DFT results

CaAuZn2Si (calcium gold zinc silicide) (I4mm, tetragonal), -1.2% uniaxial strain parallel to [100] | DFT-PBEsol | density of states within about 0.2 eV of the Fermi level: 0.320 states/eV per atom | energy relative to the unstrained cell: 0.956 meV/atom | uniaxial stress, positive in tension: -1.264 GPa
ordered Sn0.25Si0.25Ge0.5 (Pm, monoclinic), -1% uniaxial strain parallel to [010] | DFT-r2SCAN | density of states within about 0.2 eV of the Fermi level: 0.018 states/eV per atom | energy relative to the unstrained cell: 0.901 meV/atom | uniaxial stress, positive in tension: -1.163 GPa
ordered Sn0.5Ge0.5 (Pmma, orthorhombic), under 6 GPa pressure | WC | density of states within about 0.2 eV of the Fermi level: 0.070 states/eV per atom
C2 N1 Nb1 Zr2 (P-3m1, trigonal) | vdW-DF-cx | density of states within about 0.2 eV of the Fermi level: 0.249 states/eV per atom
HfAg5 intermetallic (P4/mmm, tetragonal), biaxial ε_∥ = +1%, (001) plane | DFT-HSE06 | density of states within about 0.2 eV of the Fermi level: 0.474 states/eV per atom | mean in-plane stress, positive in tension: 0.874 GPa
MoS2 (molybdenum sulfide) (P63mc, hexagonal) | MS-PBEl | density of states within about 0.2 eV of the Fermi level: 0.413 states/eV per atom
CuTaAl6 (P4/mmm), on the lattice of TiTaAl6 | HISS | density of states within about 0.2 eV of the Fermi level: 0.323 states/eV per atom
CrO (chromium oxide) (P42/mmc, tetragonal) | rev-vdW-DF2 (remark: not the ground state) | density of states within about 0.2 eV of the Fermi level: 0.612 states/eV per atom | mean Fermi velocity: 2.664 10⁵ m/s | spin polarisation near the Fermi level: 46.34 % | largest spin moment on one atom: 2.935 μB
Na2PtO2 (sodium platinum oxide) (P-3m1, trigonal), in the unit cell of Na2NiO2 | TASK | density of states within about 0.2 eV of the Fermi level: 1.014 states/eV per atom
Cu3Ag3Al2 intermetallic (P-62m, hexagonal), in the unit cell of Au3Ag3Al2 | LAK | density of states within about 0.2 eV of the Fermi level: 0.246 states/eV per atom
ZrPdGe (zirconium palladium germanide) (P-6m2, hexagonal) | WC | density of states within about 0.2 eV of the Fermi level: 0.429 states/eV per atom | mean Fermi velocity: 4.839 10⁵ m/s
1T-VSe2 (P-3m1, trigonal) | DFT (LDA) | density of states within about 0.2 eV of the Fermi level: 0.867 states/eV per atom | mean Fermi velocity: 2.685 10⁵ m/s | spin polarisation near the Fermi level: 0.08 % | largest spin moment on one atom: 0.168 μB
HfIn intermetallic (P21/m, monoclinic) | DFT-HSE06 | density of states within about 0.2 eV of the Fermi level: 0.593 states/eV per atom | mean Fermi velocity: 4.872 10⁵ m/s
Tl4SbPBi2 (I-4), on the lattice of In4SbPBi2 | DFT-PBEsol | density of states within about 0.2 eV of the Fermi level: 0.145 states/eV per atom
MnAs2 (manganese arsenide) (Pnnm, orthorhombic) | PBEsol+SOC | density of states within about 0.2 eV of the Fermi level: 0.384 states/eV per atom | largest spin moment on one atom: 1.057 μB | largest orbital moment on one atom, in size: 0.031 μB
CdY2Ag (P4/mmm) | DFT-HSE06 | density of states within about 0.2 eV of the Fermi level: 0.601 states/eV per atom | mean Fermi velocity: 5.094 10⁵ m/s
Ti3Si (titanium silicide) (Pm-3n, cubic) | WC | density of states within about 0.2 eV of the Fermi level: 1.522 states/eV per atom
Ta5Fe intermetallic (P4/mmm, tetragonal) | DFT-r2SCAN | density of states within about 0.2 eV of the Fermi level: 0.848 states/eV per atom | spin polarisation near the Fermi level: 4.73 % | largest spin moment on one atom: 1.719 μB
TaVTi4Ga2 intermetallic (I4/mmm, tetragonal), biaxial ε_∥ = +2%, (001) plane | v2-sregTM | density of states within about 0.2 eV of the Fermi level: 1.148 states/eV per atom | spin polarisation near the Fermi level: -23.32 % | largest spin moment on one atom: 1.402 μB
In4 N2 P1 Sb1 (P-4m2, tetragonal) | DFT-PBEsol | density of states within about 0.2 eV of the Fermi level: 0.259 states/eV per atom | shear modulus (Hill average): 15.07 GPa | Young's modulus (Hill average): 42.47 GPa | elastic constant C11: 92.01 GPa | elastic constant C12: 77.18 GPa | elastic constant C13: 67.76 GPa
Ba2ScHfO6 (barium scandium hafnium oxide) (Fm-3m, cubic) | DFT-PBEsol | density of states within about 0.2 eV of the Fermi level: 0.716 states/eV per atom
γ′-TiCo3 | r2SCAN+SOC (remark: doubtful) | density of states within about 0.2 eV of the Fermi level: 0.836 states/eV per atom | largest spin moment on one atom: 1.268 μB | largest orbital moment on one atom, in size: 0.056 μB
NbMoRuPt intermetallic (Ama2, orthorhombic) | r2SCAN+SOC | density of states within about 0.2 eV of the Fermi level: 0.889 states/eV per atom
TiGaSb (P4/nmm) | r2SCAN+SOC | density of states within about 0.2 eV of the Fermi level: 0.803 states/eV per atom
ZrTiAgIn intermetallic (P4mm, tetragonal) | rSCAN | density of states within about 0.2 eV of the Fermi level: 0.874 states/eV per atom | mean Fermi velocity: 3.036 10⁵ m/s
WTaN2 (tungsten tantalum nitride) (P3m1, trigonal), in the unit cell of WMoN2 | DFT-r2SCAN | density of states within about 0.2 eV of the Fermi level: 0.723 states/eV per atom | mean Fermi velocity: 2.705 10⁵ m/s | Drude plasma energy (mean over directions): 4.024 eV | Drude plasma energy (in the basal plane): 4.356 eV | Drude plasma energy (along c): 3.261 eV | resistivity times mean free path, ρλ (mean over directions): 10.12 10⁻¹⁶ Ω m²
BaPt3 intermetallic (R-3m, rhombohedral), -4.5% uniaxial strain parallel to [11-20] | DFT-PBEsol | density of states within about 0.2 eV of the Fermi level: 0.564 states/eV per atom | mean Fermi velocity: 5.259 10⁵ m/s | energy relative to the unstrained cell: 36.62 meV/atom | uniaxial stress, positive in tension: -10.85 GPa
SrMgAu2In2 (P-3m1) | r2SCAN+SOC | density of states within about 0.2 eV of the Fermi level: 0.362 states/eV per atom
C1 Ge3 Sn4 (Amm2, orthorhombic) | MS1 | density of states within about 0.2 eV of the Fermi level: 0.233 states/eV per atom
Ti2VMoN2 (titanium vanadium molybdenum nitride) (Imm2, orthorhombic), -2% uniaxial strain parallel to [001] | DFT-PBEsol | density of states within about 0.2 eV of the Fermi level: 0.751 states/eV per atom | energy relative to the unstrained cell: 3.043 meV/atom | uniaxial stress, positive in tension: -4.085 GPa
Ca2IrNiO6 (I4/m) | DFT-r2SCAN (remark: doubtful: the cell isn't fully relaxed) | density of states within about 0.2 eV of the Fermi level: 0.063 states/eV per atom | spin polarisation near the Fermi level: 20.08 % | largest spin moment on one atom: 1.767 μB
Zr2N (P42/mnm) | rev-vdW-DF2 | density of states within about 0.2 eV of the Fermi level: 0.505 states/eV per atom